Calculated properties

a vacuum-separated HfO<sub>2</sub> (112) slab containing 8 cation planes and constructed from the tetragonal structure (space group P42/nmc) (Miller indices referred to a 3.6 × 3.6 × 5.2 Å cell, 1 H<sub>2</sub>O adsorbed per 36 Å² surface cell on each side) was studied in r2SCAN+rVV10 (remark: not checked against measurements; it may have no barrier to the lower form; sensitive to the arrangement of H; only metastable), where its vertical distance from cation layer 1 to cation layer 2, counted from the face where the vacuum level is higher equals 1.654 angstrom, its vertical distance from cation layer 2 to cation layer 3, counted from the face where the vacuum level is higher equals 1.868 angstrom, its vertical distance from cation layer 3 to cation layer 4, counted from the face where the vacuum level is higher equals 1.813 angstrom, its vertical distance from cation layer 4 to cation layer 5, counted from the face where the vacuum level is higher equals 1.797 angstrom, its vertical distance from cation layer 5 to cation layer 6, counted from the face where the vacuum level is higher equals 1.815 angstrom and its vertical distance from cation layer 6 to cation layer 7, counted from the face where the vacuum level is higher equals 1.872 angstrom.